DFT results

Ti15In6BiAs2 (Fmmm) / r²SCAN / density 6.868 g/cc / mean nearest-neighbour distance 2.822 angstrom / a 5.853 angstrom / unit-cell parameter b 16.64 angstrom / lattice parameter c 17.53 angstrom / avg. distance from Bi to its 12 NNs 2.931 angstrom
barium metatantalate (BaTa2O6) (C2/m), Nb_Ta, site fraction 1/12 / SOGGA / computed largest spacing between adjacent energy levels near the Fermi level 3.882 eV / computed gap between the highest occupied and lowest unoccupied levels 3.882 eV; vs expt.: undoped BaTa2O6 (orthorhombic): band gap = 4.1 eV
Zn3S2Se (P31m), (10-10) surface, 17.3 Å film / GGA-PBEsol / computed bandgap 2.08 eV
Ti4CoRu5Ir2Al4 (I4mm), far pair / HSE (remark: doubtful: it includes the strain energy of another functional's geometry) / energy change ΔE on forming the pair from isolated defects 0.184 eV